{"compound": "a-InGaO (In:Ga = 1:1)", "system": "O atom (neighbours Ga at 1.83 Å (which has 3 O), In at 2.14 Å (5 O), In at 2.21 Å (6 O); 2.89 Å from the defect) at an O vacancy (charge +1; the missing O was bonded to 3 Ga; nearest metals Ga at 1.9 Å, Ga at 2.1 Å, Ga at 2.3 Å, Ga at 3.3 Å and In at 3.4 Å)", "method": "LAK on r2SCAN geometries", "remark": "a learned potential made the glass; the structure isn't a minimum in HSE06; it may ionize in a larger cell; this form is never the stable one in HSE06", "local s spin magnetization inside the PAW sphere [electrons]": 0.005, "p-projected spin density integrated over the atomic PAW sphere [electrons]": 0.043}
{"compound": "Ga2O3 with an amorphous structure", "system": "Ga atom (neighbours O at 1.89, 1.89, 1.90, 1.93 and 1.95 Å; nearest metal Ga at 2.84 Å; 5.24 Å from the defect) at interstitial H (charge 0; as a hydroxyl; nearest metals Ga at 2.1 Å, Ga at 2.5 Å, Ga at 2.6 Å, Ga at 3.0 Å and Ga at 3.0 Å)", "method": "DFT-r2SCAN", "remark": "a learned potential made the glass; it may ionize in a larger cell; this form is never the stable one in HSE06", "local s spin magnetization inside the PAW sphere [electrons]": 0.005, "p-projected spin density integrated over the atomic PAW sphere [electrons]": 0.001, "d contribution to the atomic spin moment inside the PAW sphere [electrons]": 0.000}
{"compound": "InGaZnO4 with an amorphous structure", "system": "In atom (neighbours O at 2.03, 2.13, 2.15, 2.15 and 2.17 Å; nearest metal Ga at 2.93 Å; 2.33 Å from the defect) at an O vacancy (charge +1; the missing O was bonded to 3 In and 1 Ga; nearest metals In at 2.1 Å, In at 2.2 Å, In at 2.3 Å, Ga at 2.3 Å and Ga at 3.3 Å)", "method": "DFT-r2SCAN", "remark": "a learned potential made the glass; it may ionize in a larger cell; this form is never the stable one in HSE06", "local s spin magnetization inside the PAW sphere [electrons]": 0.008, "p-projected spin density integrated over the atomic PAW sphere [electrons]": 0.004, "d contribution to the atomic spin moment inside the PAW sphere [electrons]": 0.002}
{"compound": "a-InZnO (In:Zn = 1:5)", "system": "In atom (neighbours O at 2.07, 2.10, 2.12, 2.21 and 2.27 Å; nearest metal Zn at 2.98 Å; 4.36 Å from the defect) at interstitial H (charge 0; as H on metal; nearest metals Zn at 1.7 Å, Zn at 1.8 Å, Zn at 2.9 Å, Zn at 3.2 Å and Zn at 3.2 Å)", "method": "DFT-r2SCAN", "remark": "a learned potential made the glass; this form is never the stable one in HSE06", "local s spin magnetization inside the PAW sphere [electrons]": -0.001, "p-projected spin density integrated over the atomic PAW sphere [electrons]": 0.000, "d contribution to the atomic spin moment inside the PAW sphere [electrons]": 0.001}
{"compound": "In-Ga-Zn oxide (amorphous, 1:3:2 metal atomic ratio)", "system": "In atom (neighbours O at 2.07, 2.13, 2.16, 2.17 and 2.22 Å; nearest metal Ga at 2.97 Å; 5.39 Å from the defect) at an O vacancy holding one H (charge 0; as H on metal; the missing O was bonded to 2 Ga and 1 Zn; nearest metals Zn at 1.4 Å, Ga at 1.9 Å, Ga at 2.3 Å, Zn at 3.1 Å and Zn at 3.7 Å)", "method": "HSE06 on r2SCAN geometries", "remark": "a learned potential made the glass; this form is never the stable one in HSE06", "local s spin magnetization inside the PAW sphere [electrons]": 0.001, "p-projected spin density integrated over the atomic PAW sphere [electrons]": 0.001, "d contribution to the atomic spin moment inside the PAW sphere [electrons]": 0.001}
{"compound": "amorphous In-Ga-Zn oxide (In:Ga:Zn = 4:1:1)", "system": "Zn atom (neighbours O at 1.94, 1.94, 2.02 and 2.13 Å; H at 1.73 Å; nearest metal Zn at 2.66 Å; 1.73 Å from the defect) at interstitial H (charge 0; as H on metal; nearest metals Zn at 1.7 Å, In at 2.7 Å, In at 2.7 Å, In at 2.8 Å and In at 3.0 Å)", "method": "LAK on r2SCAN geometries", "remark": "a learned potential made the glass; this form is never the stable one in HSE06", "local s spin magnetization inside the PAW sphere [electrons]": -0.018, "p-projected spin density integrated over the atomic PAW sphere [electrons]": -0.004, "d contribution to the atomic spin moment inside the PAW sphere [electrons]": 0.083}
{"compound": "amorphous In-Ga-Zn oxide (In:Ga:Zn = 1:1:4)", "system": "Zn atom (neighbours O at 1.98, 2.02, 2.08 and 2.24 Å; nearest metal Zn at 2.96 Å; 1.9 Å from the defect) at an O vacancy (charge +1; the missing O was bonded to 3 Zn; nearest metals Zn at 1.9 Å, Zn at 1.9 Å, Zn at 2.5 Å, Zn at 3.0 Å and Zn at 3.0 Å)", "method": "LAK on r2SCAN geometries", "remark": "a learned potential made the glass; it may ionize in a larger cell; this form is never the stable one in HSE06", "local s spin magnetization inside the PAW sphere [electrons]": 0.036, "p-projected spin density integrated over the atomic PAW sphere [electrons]": 0.030, "d contribution to the atomic spin moment inside the PAW sphere [electrons]": 0.007}
{"compound": "amorphous In-Ga-Zn oxide (In:Ga:Zn = 3:1:1)", "system": "H atom (neighbours Zn at 1.73 Å (which has 3 O), In at 1.90 Å (5 O); nearest O at 2.74 and 2.83 Å) at an O vacancy holding one H (charge 0; as H on metal; the missing O was bonded to 3 In; nearest metals In at 1.9 Å, In at 2.1 Å, In at 2.5 Å, Zn at 2.6 Å and In at 3.6 Å)", "method": "LAK on r2SCAN geometries", "remark": "a learned potential made the glass; this form is never the stable one in HSE06", "local s spin magnetization inside the PAW sphere [electrons]": 0.030}